First-principles data

HSE06 predicts that a (10-10) slab of hexagonal YCu<sub>3</sub>Ga<sub>2</sub> (P6<sub>3</sub>/mmc) (7.1 Å thin film) has a work function of 4.14 eV. HSE06 gives a (10-10) slab of hexagonal Ti<sub>5</sub>In (P-62m) (4.4 Å thin film) a work function of 3.33 eV. PBEsol predicts that a (100) slab of monoclinic Mn<sub>2</sub>Fe (C2/m) (8.6 Å thin film) (remark: doubtful) has a work function of 4.40 eV. N12 gives a (101) film of Ta3WRu2 (about 9 Å thick ({310} on the underlying cubic axes), with Co for the outermost Ru) (remark: doubtful) a work function of 4.08 eV. rMS-RPBEl gives the (010) surface of IrN2 (P21/c) (7.3 Å film) a work function of 4.73 eV. HSE06 predicts that a slab model of the (11-20) surface of IrRhNi<sub>2</sub>Al<sub>4</sub> (≈8-Å-thick layer, film plane {110} in the underlying cubic frame, outermost Al exchanged for Ag) has a work function of 4.67 eV. optB88-vdW predicts that a (100) slab of tetragonal Nb<sub>2</sub>MoGa<sub>2</sub> (P4/mbm) (13.5 Å thin film) has a work function of 4.50 eV. r2SCAN+rVV10 predicts that a two-dimensional (2D) nanosheet of monoclinic ordered Hf<sub>0.5</sub>Zr<sub>0.5</sub>STe (P2/m) (3-layer-thick film) (remark: doubtful) has a work function of 5.13 eV. vdW-DF3-opt2 gives a (101) slab of tetragonal Sc<sub>3</sub>Ir<sub>2</sub>Sn (P4/mmm) (9.0 Å thin film) a work function of 3.92 eV. r2SCAN+rVV10 gives a (110) slab of L21 MnPd<sub>2</sub>Sn (8.9 Å thin film) a work function of 4.48 eV. r2SCAN predicts that the (001) surface of IrRh2 (I41/amd) (17.1 Å film) has a work function of 5.40 eV. r2SCAN gives a (110) slab of orthorhombic V<sub>2</sub>AuS<sub>4</sub> (Imm2) (15.3 Å thin film) a work function of 4.96 eV.